{"formula": "H-passivated Si(100)-2×1 with each dimer atom bonded to one H", "case": "reaction Si-H* + Si2Cl6 → Si-Cl* + SiH(SiCl3)Cl2, A = 1.18 nm² per cell", "xc": "r2SCAN+rVV10", "Si–Cl separation at the saddle point for the bond that forms [Å]": 2.65, "Si–H separation at the saddle point for the bond that forms [Å]": 1.59, "dTS(Si–H) of the bond cleaved in the reaction [Å]": 1.68, "dTS(Si–Cl) of the bond cleaved in the reaction [Å]": 2.39, "lower bound on the magnitude of the imaginary vibrational frequency at the transition state [cm^-1]": 141, "zero-point correction to the TS energy referenced to the separated reactants [eV]": 0.00}